When the (100) U₂Ni₂Sn surface [P4/mbm, #127] (10.0 Å thick film) is calculated with LDA (remark: doubtful: it includes the strain energy of another functional's geometry), the E_surf is 1.92 J/m^2.
When the (11-20) In₂Al₃P₅ surface [R3m, #160] (6.0 Å thick film) is calculated with MACE-MPA-0 (machine-learned potential), the E_surf is 0.67 J/m^2.
When the (101) Mg₄HfAg₅ surface [P4/mmm, #123] (12.5 Å thick film) is calculated with r2SCAN, the E_surf is 1.25 J/m^2.
We ran LDA on the (101) RbSrCl₂Br surface [P4/mbm, #127] (7.0 Å thick film) (remark: doubtful: it includes the strain energy of another functional's geometry) and found that its E_surf is 0.27 J/m^2.
We ran r2SCAN on the (10-11) surface of Sr4In2Ga [R-3m] (9.5 Å film) and found that its E_surf is 0.67 J/m^2.
We ran r2SCAN on the (100) MnFe₂Ni₃ surface [C2/m, #12] (7.4 Å thick film) and found that its E_surf is 2.26 J/m^2.
When the (001) Ga₃P₂As surface [C2/m, #12] (10.0 Å thick film) is calculated with HISS+SOC (remark: doubtful: it includes the strain energy of another functional's geometry), the E_surf is 1.30 J/m^2.
When the (110) Ta₅Ru surface [C2/m, #12] (9.2 Å thick film) is calculated with r2SCAN, the E_surf is 3.03 J/m^2.
We ran PET-MAD-S 1.6 (machine-learned potential) on the (010) Ba₂ZnNAs surface [P2₁/m, #11] (6.2 Å thick film) and found that its E_surf is 0.88 J/m^2.
When the (110) Pt₃AuZn₄ surface [P4/mmm, #123] (4.0 Å thick film) is calculated with HISS (remark: doubtful: it includes the strain energy of another functional's geometry), the E_surf is 1.58 J/m^2.
We ran HSE06 on the (11-20) MgCd₃Se₃Te surface [P3m1, #156] (4.4 Å thick film) and found that its E_surf is 0.24 J/m^2.
We ran vdW-DF3-opt2 on the (11-20) TaWMo₂C₄ surface [P3m1, #156] (5.8 Å thick film) (remark: doubtful: it includes the strain energy of another functional's geometry) and found that its E_surf is 3.67 J/m^2.
We ran r2SCAN on the (100) surface of Cs2Te3 [Immm] (8.8 Å film) and found that its E_surf is 0.13 J/m^2.
When the (100) HfNb₂TiO₈ surface [Cmm2, #35] (10.1 Å thick film) is calculated with PBEsol (remark: doubtful: the cell isn't fully relaxed), the E_surf is 0.75 J/m^2.
When the (110) Mg₈Pt₂Ni surface [C2/m, #12] (8.5 Å thick film) is calculated with MACE-MPA-0 (machine-learned potential), the E_surf is 0.89 J/m^2.
We ran PET-MAD-S 1.6 (machine-learned potential) on the (10-11) HfV₆Sn₆ surface [P6/mmm, #191] (12.4 Å thick film) and found that its E_surf is 1.55 J/m^2.
We ran PBEsol on the (11-20) surface of Ni3N [P6322] (11.4 Å film) and found that its E_surf is 2.14 J/m^2.
We ran r2SCAN on the (10-10) Cd₅ZnS₂Se₄ surface [P31m, #157] (18.9 Å thick film) and found that its E_surf is 0.38 J/m^2.
We ran r2SCAN on a (111)-oriented surface of ceria (CeO₂) (9.3 Å thick film) and found that its E_surf is 0.86 J/m^2. Measurements on CeO2 (Fm-3m) find a mean surface energy of 0.86 J/m² (surface enthalpy, hydrated surface, averaged over facets, calorimetry on nanoparticles).
We ran optB86b-vdW on the (001) YZr₂N₃ surface [I4/mmm, #139] (13.9 Å thick film) (remark: doubtful: it includes the strain energy of another functional's geometry) and found that its E_surf is 1.89 J/m^2.
We ran r²SCAN+SOC on the (010) ThTlTe₂Br surface [P2₁/m, #11] (4.4 Å thick film) (remark: doubtful: it includes the strain energy of another functional's geometry) and found that its E_surf is 0.28 J/m^2.
When the (001) MgPb₂S₃ surface [Immm, #71] (12.2 Å thick film) is calculated with HSE06, the E_surf is 0.29 J/m^2.
When the (100) surface of BaNi3P2 [C2/m] (13.2 Å film) is calculated with MS-B86bl (remark: doubtful: it includes the strain energy of another functional's geometry), the E_surf is 1.06 J/m^2.
We ran HSE06 on the (101) Sc₅Zn₄Al surface [P4/mmm, #123] (9.7 Å thick film) (remark: doubtful: it includes the strain energy of another functional's geometry) and found that its E_surf is 1.58 J/m^2.
We ran HSE06 on the (010) In₂PSb surface [P2₁/m, #11] (11.0 Å thick film) (remark: doubtful: it includes the strain energy of another functional's geometry) and found that its E_surf is 0.31 J/m^2.
We ran HSE06 on the (110) Pd₂InAl surface [P4/mmm, #123] (8.6 Å thick film) (remark: doubtful: it includes the strain energy of another functional's geometry) and found that its E_surf is 1.12 J/m^2.
We ran HISS on the (100) surface of ScGa [Cmcm] (15.8 Å film) (remark: doubtful: it includes the strain energy of another functional's geometry) and found that its E_surf is 1.71 J/m^2.
When the (100) NbPd₈ surface [I4/mmm, #139] (16.5 Å thick film) is calculated with HSE06 (remark: doubtful: it includes the strain energy of another functional's geometry), the E_surf is 1.78 J/m^2.
We ran r²SCAN+D4+SOC on the (100) surface of Ba2MgBi2 [Cmc21] (5.0 Å film) (remark: doubtful: it includes the strain energy of another functional's geometry) and found that its E_surf is 0.59 J/m^2.
When the (11-20) surface of Ga3AlN4 [R3m] (4.7 Å film) is calculated with PBEsol, the E_surf is 2.13 J/m^2.
When the (010) NbW surface [Cmmm, #65] (9.1 Å thick film) is calculated with SevenNet-0 (machine-learned potential), the E_surf is 2.75 J/m^2.
We ran r²SCAN+rVV10 on the (11-20) ZrTiC₂ surface [R-3m, #166] (8.0 Å thick film) (remark: doubtful: it includes the strain energy of another functional's geometry) and found that its E_surf is 3.75 J/m^2.